Computed values

As2O3, sheet | GGA-PBEsol (remark: without LO-TO splitting) | highest-frequency Γ mode without LO–TO splitting 814 cm⁻¹